crystal, symmetry, system, method, remark, result
monoclinic gallium(III) oxide, -, "Si_Ga–Ti_Ga complex, charge +1, spin 1/2, on the Ga site with 4 O at a mean 1.84 Å and the Ga site with 6 O at a mean 2.00 Å, about Cs symmetry, nucleus: Ga with 4 O at 1.83 to 1.87 Å, 3.46 Å from the atom with the most spin, mean of 2 alike", HSE06, "rough, as it's sensitive to the k-mesh; the isotropic part lacks core polarization", gallium-69 hyperfine parameter along the principal axis of weakest coupling 4.48 MHz; ⁶⁹Ga principal hyperfine coupling constant (second largest in magnitude) 4.69 MHz; ⁶⁹Ga A-tensor eigenvalue of largest magnitude 6.18 MHz
Si on Ga's site with added H near the interface of Al2O3 on Al0.25Ga0.75N(0001), -, "3.4 Å from the Al₂O₃/Ga-face Al₀.₂₅Ga₀.₇₅N(0001) interface (interface 1), on the Al₀.₂₅Ga₀.₇₅N side", HSE06, one site in one model; shallow levels aren't counted; the passivant doesn't stay bonded at the defect, equilibrium trap charge state with the Fermi level at Ev of Al₀.₂₅Ga₀.₇₅N 2 e; charge state with the lowest formation energy for EF at the CBM of Al₀.₂₅Ga₀.₇₅N 0.00 e
reaction Ni(acac)2* → Ni(acac)* + acac* on Al/Ni-terminated NiAl(110) precovered with 4.9 C2H5 per nm², -, "1.64 nm² cell, acac: acetylacetonate", r2SCAN+rVV10//rev-vdW-DF2, "the same calculation in rev-vdW-DF2 missed its lab check on clean surfaces' barriers; the layer rearranges into a higher form than its reference, and a lower one may exist; getting through the layer probably has a higher barrier; DFT didn't follow the whole path; it binds differently on the clean surface; the clean surface's value is doubtful; the top lies below the separated reactants or products", difference in gas-referenced transition-state energy between the covered and clean surfaces (covered − clean) 1.07 eV
indium gallium zinc oxide, R3m, Cd_Ga defect, DD-RSH-CAM, the carriers may be the host's own; a charge may not be stable; the host's gap may be too wide; this method missed its lab check, E(+/0) - E_VBM 1.63 eV; E_CBM - E(+/0) 2.86 eV
a-In-Ga-O (cation ratio In:Ga = 1:5), -, "O atom (bonded to 2 In and 1 Ga; 2.90 Å from the defect) at an O vacancy holding two H (charge +2; as one H on metal and a hydroxyl; the missing O was bonded to 1 In and 2 Ga; nearest metals Ga at 1.8 Å, Ga at 1.9 Å, In at 2.5 Å, Ga at 3.2 Å and Ga at 3.6 Å)", LAK on r2SCAN geometries, "such values missed their lab check; a learned potential made the glass; the sign means little, as η is near 1", nuclear quadrupole coupling constant C_Q of ¹⁷O 4.48 MHz
bare Si₀.₂₅Ge₀.₇₅(001)-2×1, -, "band of the twist of SiH2 bonded to C and Si (mixed with the bend of SiH bonded to two Ge and Si; rock of CH3 bonded to Si; one mode per cell) at the reacting site after the step SiH3CH3(g) → SiH2CH3* + H* (at the two atoms of one dimer (bare Si and bare Si)), 2.5 nm² surface cell", PBEsol, the product may have lower forms, vibrational frequency in the harmonic approximation 577 cm⁻¹
aqueous In-O scission with the HF/H₃O⁺ pair as the etchant (In(OH)₂(H₂O)-OIn(OH)₂(H₂O) cluster for In₂O₃), -, "extra explicit H2O: 3, etchant: 1 mol/L, preassociated, pathway: metal binds incoming ligand first", r2SCAN-D4/SMD//B3LYP-D4, "this method missed its lab check; the change with temperature is unreliable; a structure keeps a stray imaginary mode; the metal has fewer neighbors than in many solids, so may react far more easily than its film; the metal may hold too few waters; ωB97M-V's barriers on metals are below measured ones; forms with a further bridge, which can be much lower, were left out", log10(k_Eyring/s⁻¹) per bond at 80 °C with 1 mol/L pre-associated etchant 6.2
iridium, Fm3̄m, "atomic H_ads on the (111) face, H* on the hcp site in the middle of the terrace (CN = 3 to terrace Ir), one adsorbate per 8.1 Å step length, non-reconstructed (332) vicinal slab, 12.5 Å terraces, close-packed B-step with a triangular microfacet", PBEsol, not checked against measurements, energy relative to the most stable terrace site 0.03 eV
Al₇BN₈, Cm, "Cr_B defect, ordered phase of the alloy", r2SCAN with HSE06 band edges, a charge may not be stable; this method missed its lab check, q_max (stable charge states) 3 e
SnSSe (Se-Sn-S from the bottom) on GaSe bilayer in AbbA BaC stacking, -, "stacking order: bottom → top, anions: uppercase, in-plane lattices: strained to match", rev-vdW-DF2, not checked against measurements, "out-of-plane potential difference (top minus bottom, in vacuum) -431.3 mV; interlayer shear mode of rigid layers 14.3 cm⁻¹; LB mode frequency (rigid-layer approximation) 27.4 cm⁻¹"
a-InGaZnO (In:Ga:Zn = 1:4:1), -, "Ga atom (neighbours O at 1.84, 1.84, 1.85 and 1.86 Å; nearest metal Zn at 3.02 Å; 2.39 Å from the defect) at interstitial H (charge +1; as a hydroxyl; nearest metals Ga at 2.4 Å, Zn at 2.5 Å, Ga at 3.1 Å, Ga at 3.2 Å and Ga at 3.3 Å)", HSE06 on r2SCAN geometries, such values missed their lab check; a learned potential made the glass; includes a lasting rearrangement of the glass, ⁷¹Ga quadrupolar coupling constant C_Q 10.8 MHz; quadrupolar asymmetry parameter ηQ 0.59
zinc-blende SiGe, F-43m, "Sb on Si's site next to interstitial F, an ordered alloy, charge 0", r2SCAN, such values missed their lab check; one k-point can split like atoms by about 0.3 eV, "initial-state Ge 2p BE shift vs. pristine bulk (one atom, 3.9 Å from defect center) 0.18 eV; initial-state Si 2p BE shift vs. pristine bulk (one atom, 4.2 Å from defect center) 0.06 eV; mean initial-state Si 2p binding energy shift of 2 atoms at 5.0 Å from the defect centre, relative to the pristine crystal 0.09 eV; initial-state Ge 2p BE shift vs. pristine bulk (one atom, 5.0 Å from defect center) -0.31 eV; initial-state Si 2p BE shift vs. pristine bulk (one atom, 5.1 Å from defect center) 0.09 eV; initial-state Ge 2p BE shift vs. pristine bulk (one atom, 5.4 Å from defect center) -0.12 eV"
"hydroxylated (001) surface of anatase TiO₂, bearing 4.7 terminal OH groups per square nanometre", -, "reaction O-H* + GaMe3 → O-GaMe2* + CH4 (first ligand exchange), 1.28 nm² supercell", RPBE//r2SCAN+rVV10, r2SCAN+rVV10 missed its lab check on barriers, Ea from the adsorbed state 0.54 eV; energy of the transition state above the separated reactants 0.55 eV; reverse activation barrier measured from the adsorbed final state 1.49 eV
wurtzite BeO, P63mc, "F on O's site next to a vacancy of Be, in its lowest form at each charge", HSEsol, the spin is unsure; not checked against measurements, "charge-state +1 relaxation volume, Fermi level pinned to the valence band edge 2.3 Å³; V_rel (q = +1, EF = CBM) 10.2 Å³; rate of change of the formation energy with equibiaxial tensile strain in (001), charge +1, Fermi level at the top of the valence band -8 meV/%; dE_f/dε for uniaxial stress ∥ [100] (ε > 0 in tension, q = +1, EF = E_VBM, min. over orientations) -17 meV/%; max ∂E_form/∂ε for [100] uniaxial stress, tension positive, maximum taken over orientations, charge state q = +1, εF = VBM 25 meV/%"
inward hopping of O at the Ru (101̄1) facet, -, "15.1 oxygen adatoms per square nanometer (10 per cell), all left on the surface but the most weakly bound, which moves from its best buried site no deeper than 2.15 Å to its best site 2.15 to 4.3 Å deep", rev-vdW-DF2, not checked against measurements, overall classical barrier height (ZPE excluded) 2.30 eV; ZPE-corrected barrier minus uncorrected barrier -0.03 eV; preexponential factor A at 300 °C 9e+12 s⁻¹
2-atom tin cluster adsorbed on the α-cristobalite SiO₂(101) surface bearing 2.4 trimethylsiloxy and 2.4 OH groups per nm², -, "most stable structure located, not reacted with the substrate", PBEsol, the same calculation in r2SCAN+rVV10 missed its lab check; may include a change of the surface itself; an atom lies within the surface; the program warned about an electronic state, Eb/n relative to isolated gas-phase atoms (positive = bound) 1.56 eV
"F-doped amorphous Ga-Zn-O (one F_O, Ga:Zn = 1:1)", -, "O site, originally CN = 3 with r(O–Ga) = 1.86, 1.87 Å and r(O–Zn) = 1.93 Å", HSE06 (relaxed in HSE06), a learned potential made the glass; not checked against measurements; one site in one model, "ΔE for filling V_O with ½F₂ (q = 0 → +1, EF = E_CBM, negative if favorable) -3.69 eV; ΔE for filling V_O with ½F₂ (q = +2 → +1, EF = E_CBM, negative if favorable) -5.02 eV"
nickel monosilicide, Pnma, "Pt on one Ni site paired with O displaced from the center of a second, vacant Ni site, MnP structure type, 96-site cell, separated by 3.40 Å (4.18 Å between the unrelaxed lattice sites), 1 common host neighbour(s), O with 3 Si neighbours", PBEsol on rescaled r2SCAN geometries, "not checked against measurements; may include binding to the vacancy beside O; the interaction reaches far, so further shells and periodic images may matter", pair binding energy (positive when binding is favorable) 0.115 eV
ordered Hf₀.₅Zr₀.₅O₂, Pc, "Sc_Hf–Y_Hf complex, polar orthorhombic phase, Hf and Zr in alternate (001) planes, charge -1, spin 1/2, about C1 symmetry, nucleus: Sc with 7 O at 2.05 to 2.32 Å, part of the defect, 2.05 Å from the atom with the most spin", HSE06, this charge is never the stable one, site spin magnetisation (Voronoi-cell integration) -0.017 electrons; spin-up minus spin-down s occupation in the atom's PAW sphere -0.002 electrons; PAW-sphere p spin population of the atom -0.003 electrons; integrated d spin density inside the atomic PAW sphere -0.017 electrons
the gas-phase dissociative electron attachment e⁻ + HfH(NMe2)2 → HfH(NMe2)⁻ + NMe2, -, -, CCSD(T)//ωB97X-D3(BJ), not checked against measurements, thermochemical threshold at 0 K 3.77 eV
intermediate minimum on the reaction profile for Si–O scission by OH⁻ in the water-solvated SiO₂ model cluster SiF₃-OSiH₃, -, "no further explicit waters, etchant at 1 mol/L, associative path; at this point: adduct", B3LYP-D4/C-PCM, -, Si–O(leaving group) distance 1.664 Å
monoclinic zirconium dioxide, P2₁/c, "Cl_O–N_O complex, charge -1, spin 1/2, on the O site with 4 Zr at a mean 2.21 Å and the O site with 3 Zr at a mean 2.09 Å, about C1 symmetry, nucleus: Cl with 3 Zr at 2.42 to 2.63 Å, 2 O at 2.63 to 2.69 Å and 1 N at 2.70 Å, part of the defect, 2.42 Å from the atom with the most spin", DD-PBE0 on HSE06 geometries, the isotropic part lacks core polarization, isotropic hyperfine parameter A_iso of chlorine-35 -2.88 MHz; ³⁵Cl dipolar hyperfine constant T (A∥ = a_iso + 2T) -0.38 MHz
silicon, -, "In_Si–Crᵢ complex, charge 0, spin 5/2, about C3v symmetry, nucleus: Cr with 9 Si at 2.50 to 2.81 Å and 1 In at 2.64 Å, part of the defect and with the most spin", DD-PBE0 on HSE06 geometries, not checked against measurements, nuclear quadrupole coupling e²qQ/h of ⁵³Cr 2.05 MHz
monoclinic HfO2, P21/c, "Si on Hf's site next to Sn on Hf's site, charge +1, spin 1/2, about C1 symmetry, nucleus: Hf with 7 O at 2.04 to 2.21 Å, 2.18 Å from the atom with the most spin", r2SCAN on HSE06 geometries, -, site spin magnetisation (Voronoi-cell integration) -0.010 electrons
cleavage of the Ge–O bond by aqueous HF₂⁻ in the Ge(OH)₃-OGe(OH)₃ cluster model of GeO₂, -, "no further explicit waters, etchant at 1 mol/L, associative path", r2SCAN-D4/SMD//B3LYP-D4, "this method missed its lab check; the vibrations don't confirm a saddle; with so few waters the separated reactants lie too high, so the etchant seems too reactive", "relative Gibbs energy of TS2 (Ge-O cleavage and H transfer, 25 °C, separated reactants = 0) 4.1 kJ/mol"
gallium(III) phosphide, -, "Rh_Ga defect, spin state with total moment 1 μB for defect charge +1 and 0 μB for defect charge 0", DD-r2SCAN, the spin is unsure; a lower electronic state was found; such values missed their lab check, "reorganization energy in charge state +1, from the optimized geometry of charge state 0 0.26 eV; HR factor, q = +1, starting at the q = 0 geometry 24; ħω_eff, charge state q = +1, along the +1/0 configuration coordinate 10 meV; reorganization energy in charge state 0, from the optimized geometry of charge state +1 0.26 eV; HR factor, q = 0, starting at the q = +1 geometry 17; ħω_eff, charge state q = 0, along the +1/0 configuration coordinate 15 meV"
Ga7AlAs8, F-43m, "Ta on Ga's site, an ordered alloy, on the 4a site with 4 As neighbours at a mean 2.46 Å", DD-RSH-CAM, "spin-orbit coupling matters here, and is left out; less sure for a partly filled d or f shell", E(+/0) - E_VBM 0.64 eV; E_CBM - E(+/0) 1.07 eV
amorphous In-Ga-Zn oxide (In:Ga:Zn = 1:3:6), -, "O atom (bonded to 1 Ga and 3 Zn; 3.44 Å from the defect) at interstitial H (charge +1; as a hydroxyl; nearest metals Zn at 2.3 Å, Zn at 2.4 Å, Zn at 2.8 Å, Zn at 2.9 Å and In at 2.9 Å)", r2SCAN, "not checked against measurements; a learned potential made the glass; without the cell's charged background, about 0.2 eV higher per unit of positive charge; with the core hole its sign may differ", "initial-state O 1s binding energy relative to the average for oxygen in the defect-free film 0.87 eV; O 1s binding energy shift in the initial-state approximation, relative to the same atom without the defect 0.41 eV"
Ni (bulk), Fm-3m, etch reaction Ni(s) + 2 HCl(g) + pyridine(g) → NiCl2(py)(g) + H2(g) (py = pyridine), rev-vdW-DF2//r2SCAN+rVV10, only r2SCAN+rVV10 has a lab check's verdict, overall reaction energy per removed atom 0.23 eV
"GaN (wurtzite), Mg content 16.7% and Hf content 16.7% of cation sites", -, "(0001) thin film, -2% epitaxial strain, one Ga₃₂Mg₈Hf₈N₄₈ SQS supercell, lowest unconstrained path found for ferroelectric switching of 48 f.u.", r2SCAN, not checked against measurements, activation barrier for ferroelectric switching 81.3 meV per formula unit
single free-standing layer of hexagonal BN, -, "one impact of a neutral 25 eV Ar atom, incident along the normal, on a line that passes 0.08 Å from N at the top and 1.38 Å from B at the top, slab at 0 K", r2SCAN molecular dynamics, "not checked against measurements; one trajectory, not a mean", number of substrate bonds left broken 0.00
a shorted capacitor of wurtzite Al0.86B0.14N (0001) between Si-ended CoSi2(111) electrodes, -, "8 cation planes thick, ordered alloy with zigzag chains of the rarer cation, fluorite-type CoSi2 strained to fit the film, abrupt single-domain model, at the interface that the polarization points away from", r2SCAN+rVV10, not checked against measurements; the electrode is strained by up to 7.1%; an electrode reconstructed, "number of contacts from film Al to electrode Co, normalized by interface area 3.6 per nm²; closest Al(film)···Co(electrode) contact 2.80 Å; average length of interfacial contacts between Al atoms of the film and Co atoms of the electrode 2.87 Å"